Q: What does DFT-r2SCAN give for substitutional As at the SiO2/Si(001) interface, Si site, dimer model (impurity sheet density 1.69×10¹⁴ cm⁻²) (remark: energies inside the oxide are probably several eV too high; an idealized interface; this method failed its lab check)?
A: The substitutional impurity energy on the oxygen site in the bulk region of SiO2, referenced to the principal interface site is 1.35 eV.

Q: What does DFT-r2SCAN give for substitutional In on the Si site at the GaP/Si(001) interface (impurity sheet density 1.69×10¹⁴ cm⁻²)?
A: The relative energy when substituting for Si in the bulk-like region of Si (main interface site = 0) is 0.82 eV, the substitutional impurity energy in the seventh atomic plane of silicon, referenced to the principal interface site is 0.82 eV, the solute energy relative to the main interface site (Si site, third atomic layer on the Si side) is 0.82 eV, the site energy when replacing a host atom in the second silicon atomic layer, with the main interface site taken as zero is 0.75 eV and the energy on the substitutional site in the first atomic layer of Si relative to the main interface site is 0.00 eV.

Task: estimate the DFT-r2SCAN result for substitutional La at the SiO2/Si(001) interface, Si site, dimer model (impurity sheet density 1.69×10¹⁴ cm⁻²) (remark: energies inside the insulator are largely the cost of charging the slab; a lone dopant may differ; an idealized interface; this method failed its lab check).
Answer: substitutional impurity energy on the silicon site in the bulk region of SiO2, referenced to the principal interface site 3.24 eV

Task: estimate the DFT-HSE06 result for interstitial F at the GaAs/Ge(001) interface (impurity sheet density 1.55×10¹⁴ cm⁻²).
Answer: ΔE (interstitial in Ge bulk minus main interface site) 0.50 eV, interfacial interstitial energy relative to the main interface site 0.00 eV and interstitial energy in the GaAs interior with respect to the main interface site 0.30 eV

Q: What does DFT-r2SCAN give for interstitial O at the TiSi(101)/Si(001) interface (impurity sheet density 1.69×10¹⁴ cm⁻²) (remark: another sort of site lies lower; an idealized interface; this method failed its lab check)?
A: The ΔE (interstitial in Si bulk minus main interface site) is 0.31 eV, the interfacial interstitial energy relative to the main interface site is 0.00 eV, the interstitial energy in the TiSi interior with respect to the main interface site is 1.12 eV and the substitutional impurity energy on the silicon site in the bulk region of TiSi, referenced to the principal interface site is 0.92 eV.

Task: estimate the DFT-r2SCAN result for bismuth substituted for germanium or silicon at the interface of Si0.75Ge0.25 grown on Si(001) (impurity sheet density 1.69×10¹⁴ cm⁻²) (remark: the alloy is an ordered stand-in).
Answer: relative energy when substituting for Si in the bulk-like region of Si (main interface site = 0) 0.04 eV, energy change on moving the solute from the main interface site to a substitutional site in the 6th Si atomic layer 0.04 eV, solute energy relative to the main interface site (Si site, third atomic layer on the Si side) 0.02 eV, site energy when replacing a host atom in the second silicon atomic layer, with the main interface site taken as zero 0.02 eV, energy on the substitutional site in the first atomic layer of Si relative to the main interface site 0.06 eV and E(Si site, 1st atomic layer of Si0.75Ge0.25) − E(main interface site) 0.04 eV

Q: What does DFT-HSE06 give for C54-TiSi2(311)//Si(111) interface, Ga on Si site (impurity sheet density 1.3×10¹⁴ cm⁻²) (remark: the contact is strongly strained; an idealized interface; the same calculation in r2SCAN failed its lab check)?
A: The relative energy when substituting for Si in the bulk-like region of Si (main interface site = 0) is 1.35 eV, the solute energy relative to the main interface site (Si site, third atomic layer on the Si side) is 0.60 eV, the site energy when replacing a host atom in the second silicon atomic layer, with the main interface site taken as zero is 0.00 eV, the energy on the substitutional site in the first atomic layer of Si relative to the main interface site is 0.12 eV and the E(X_Si, bulk C54-TiSi2) − E(main interface site) is 0.79 eV.

Q: What does DFT-r2SCAN give for arsenic replacing germanium or silicon at the interface of C49-TiSi2(010) on Si0.5Ge0.5(001) (impurity sheet density 1.62×10¹⁴ cm⁻²) (remark: an idealized interface; this method failed its lab check)?
A: The substitutional impurity energy on the silicon site in the bulk region of Si0.5Ge0.5, referenced to the principal interface site is 1.62 eV, the substitutional impurity energy on the germanium site in the bulk region of Si0.5Ge0.5, referenced to the principal interface site is 1.55 eV, the ΔE (replacing Ge in Si0.5Ge0.5 atomic layer 6, with respect to the main interface site) is 1.42 eV, the ΔE vs. main interface site (Si site, 3rd atomic layer of Si0.5Ge0.5) is 1.10 eV, the E(Si site, 1st atomic layer of Si0.5Ge0.5) − E(main interface site) is 0.59 eV and the dopant energy at an Si lattice site in layer 1 of C49-TiSi2, with the main interface site as zero is 0.00 eV.

Task: estimate the DFT-HSE06 result for Sc_Al, Sc_Ga or Sc_In at the In0.5Al0.5As/In0.5Ga0.5As(001) interface (impurity sheet density 1.44×10¹⁴ cm⁻²).
Answer: substitutional impurity energy on the gallium site in the bulk region of In0.5Ga0.5As, referenced to the principal interface site 0.02 eV, site energy w.r.t. the main interface site (substituting for Ga, 4th In0.5Ga0.5As atomic layer) 0.03 eV, E(Ga site, 2nd In0.5Ga0.5As atomic layer) − E(main interface site) 0.00 eV and substitutional impurity energy on the aluminum site in the bulk region of In0.5Al0.5As, referenced to the principal interface site 0.02 eV

Q: What does DFT-r2SCAN give for Si(001)/TiSi(101) heterointerface with Sb atoms occupying Si sites (impurity sheet density 1.69×10¹⁴ cm⁻²) (remark: a nearly equal site gives another shift; an idealized interface; this method failed its lab check)?
A: The relative energy when substituting for Si in the bulk-like region of Si (main interface site = 0) is 0.76 eV, the substitutional impurity energy in the seventh atomic plane of silicon, referenced to the principal interface site is 0.66 eV, the solute energy relative to the main interface site (Si site, third atomic layer on the Si side) is 0.35 eV, the site energy when replacing a host atom in the second silicon atomic layer, with the main interface site taken as zero is 0.00 eV, the energy on the substitutional site in the first atomic layer of Si relative to the main interface site is 0.23 eV and the E(Si site, 1st atomic layer of TiSi) − E(main interface site) is 0.07 eV.

Q: What does DFT-HSE06 give for ErAs(001)/GaAs(001) interface with As termination and C substituted for As (impurity sheet density 1.56×10¹⁴ cm⁻²) (remark: an idealized interface; the same calculation in r2SCAN failed its lab check on Si and Ge)?
A: The substitutional impurity energy on the arsenic site in the bulk region of GaAs, referenced to the principal interface site is 0.27 eV, the ΔE vs. main interface site (As site, 3rd atomic layer of GaAs) is 0.00 eV and the substitutional impurity energy on the arsenic site in the bulk region of ErAs, referenced to the principal interface site is 1.01 eV.

Task: estimate the DFT-r2SCAN result for the Ge/Si(111) heterostructure with an interfacial Ge or Si atom replaced by In (impurity sheet density 1.95×10¹⁴ cm⁻²).
Answer: relative energy when substituting for Si in the bulk-like region of Si (main interface site = 0) 0.42 eV, energy change on moving the solute from the main interface site to a substitutional site in the 6th Si atomic layer 0.41 eV, solute energy relative to the main interface site (Si site, third atomic layer on the Si side) 0.37 eV, site energy when replacing a host atom in the second silicon atomic layer, with the main interface site taken as zero 0.33 eV, energy on the substitutional site in the first atomic layer of Si relative to the main interface site 0.22 eV and energy on the substitutional site in the first atomic layer of Ge relative to the main interface site 0.08 eV

Task: estimate the DFT-r2SCAN result for tellurium substituted for germanium or silicon at the interface of Si0.5Ge0.5 grown on Si(110) (impurity sheet density 1.19×10¹⁴ cm⁻²) (remark: the alloy is an ordered stand-in).
Answer: relative energy when substituting for Si in the bulk-like region of Si (main interface site = 0) 0.02 eV, relative energy when substituting for Si in the 5th Si atomic layer (main interface site = 0) 0.03 eV, solute energy relative to the main interface site (Si site, third atomic layer on the Si side) 0.05 eV, site energy when replacing a host atom in the second silicon atomic layer, with the main interface site taken as zero 0.05 eV, energy on the substitutional site in the first atomic layer of Si relative to the main interface site 0.08 eV and E(Ge site, 1st atomic layer of Si0.5Ge0.5) − E(main interface site) 0.00 eV

Q: What does DFT-HSE06 give for F_i at the Ge/Si(001) heterointerface (impurity sheet density 1.69×10¹⁴ cm⁻²)?
A: The ΔE (interstitial in Si bulk minus main interface site) is 0.08 eV, the interfacial interstitial energy relative to the main interface site is 0.00 eV and the ΔE (interstitial in Ge bulk minus main interface site) is 0.09 eV.

Task: estimate the DFT-r2SCAN result for an interstitial copper atom at the interface of AlAs grown on (001)-oriented GaAs (impurity sheet density 1.56×10¹⁴ cm⁻²).
Answer: interstitial energy in the GaAs interior with respect to the main interface site 0.16 eV, interfacial interstitial energy relative to the main interface site 0.00 eV and interstitial energy in the AlAs interior with respect to the main interface site 0.00 eV

Task: estimate the DFT-HSE06 result for S in place of Si at the interface of C49-TiSi2(010) on Si(001) (1.69×10¹⁴ per cm²) (remark: a nearly equal site gives another shift; the contact is strongly strained; an idealized interface; the same calculation in r2SCAN failed its lab check).
Answer: relative energy when substituting for Si in the bulk-like region of Si (main interface site = 0) 3.39 eV, solute energy relative to the main interface site (Si site, third atomic layer on the Si side) 2.03 eV, dopant energy at an Si lattice site in layer 1 of C49-TiSi2, with the main interface site as zero 0.00 eV and site energy of the impurity at a bulk Si lattice site in C49-TiSi2 with respect to the main interface site 2.57 eV